At the rev-vdW-DF2 level, Zr6HfAl (space group P-6m2) (same cell size and shape as Ti6HfAl) shows an electronic density of states near the Fermi level (within about 0.2 eV) of 0.593 states/eV per atom. According to DFT-PBEsol, WAl (space group Fd-3m) has an electronic density of states near the Fermi level (within about 0.2 eV) of 0.253 states/eV per atom, a mean magnitude of the group velocity on the Fermi surface of 4.788 10⁵ m/s, a Hill shear modulus of 56.94 GPa, a Hill-averaged Young's modulus of 156.9 GPa, a stiffness matrix element C11 of 229.7 GPa and a stiffness matrix element C12 of 205.2 GPa.